DFT results

NiAl (space group Pm-3m), dissolved Na, rich limits set by the pure elements or spontaneous vacancies, ignoring other compounds by optB86b-vdW on r2SCAN geometries (remark: the same calculation in r2SCAN missed its lab check; this route is in doubt) => Q (V_Ni mechanism, equilibrium, Ni-rich, from the most stable site) 5.26 eV, equilibrium activation energy for diffusion by the Al vacancy mechanism, relative to its most stable site (Ni-rich limit) 2.55 eV, equilibrium activation energy for diffusion by the Ni vacancy mechanism, relative to its most stable site (Al-rich limit) 2.46 eV, Q (V_Al mechanism, equilibrium, Al-rich, from the most stable site) 4.00 eV